DFT-PBEsol gives the (001) surface of Y2Au (space group Pnma) (13.3 Å film) a DOS within ~0.2 eV of E$_F$ of 1.096 states/eV per atom.
DFT-PBEsol gives a (1 1 0)-oriented surface of cubic TiMnIrZn (space group No. 216) (4.2 Å thick film) (remark: doubtful) a calculated E$_{gap}$ of 0.00 eV.
DFT-PBEsol predicts that TiCu2 (space group P63/mmc) has a second-order elastic constant C$_{13}$ of 106.2 GPa, a second-order elastic constant C$_{33}$ of 239.9 GPa, a second-order elastic constant C$_{44}$ of 57.56 GPa, a maximum atom-resolved spin moment of 0.960 μ_B, a Poisson's ratio (Voigt–Reuss–Hill average) of 0.325 and a polycrystalline longitudinal sound velocity of 5.564 km/s.
r2SCAN+D3(BJ) gives trigonal Ta$_3$W$_3$S$_6$SbTe$_5$ (space group No. 157) (near pair) a unit-cell parameter a of 5.733 Å, a lattice constant c of 27.21 Å and a closest separation of the Sb atom pair of 3.310 Å.
DFT (r2SCAN) gives triclinic ordered Hf$_4$Al$_{0.5}$Ga$_{1.5}$S (space group No. 1) a ρ of 10.97 g/cm³, a mean nearest-neighbor separation of 2.483 Å, a unit-cell parameter a of 5.785 Å, a b of 6.803 Å, a lattice constant c of 7.404 Å and a mean nearest-neighbor distance d$_{NN}$(Ga) of 2.478 Å.
DFT-PBEsol predicts that Rh-site Mn in L12 VRh$_3$ (1-in-24 replacement) has a substitutional energy of 0.37 eV.
DFT (r2SCAN) gives a (1 0 0)-oriented surface of orthorhombic ordered Hg$_{0.2}$Zn$_{0.8}$S$_{0.8}$Se$_{0.2}$ (space group No. 44) (7.8 Å thick film) a surface energy σ of 0.43 J/m².
DFT (r2SCAN) gives Au6CuAgSn6 (space group R3) an enthalpy of formation of -0.03 eV per atom.
PET-OMat-S (machine-learned potential) gives a neutral As vacancy (next to 2 Al and 2 Ga) in monoclinic GaAl$_5$P$_4$As$_2$ (space group No. 8) (36-atom cell, μ$_i$ = μ$_i$(pure element)) a formation energy E$_f$ of 3.25 eV.
DFT (r2SCAN) predicts that the (11-20) surface of LiSn3BiTe5 (space group R3m) (8.8 Å film) has a surface energy σ of 0.24 J/m².
r2SCAN+SOC gives a neutral Ca vacancy (next to 6 Ca and 6 Sr) in Sr2Ca4La (space group P3m1) (28-atom cell, from the pure elements) a formation energy E$_f$ of 1.23 eV.
DFT (r2SCAN) gives the (11-20) surface of Sr2Au2PAs (space group P-6m2) (4.4 Å film) a surface energy σ of 0.83 J/m².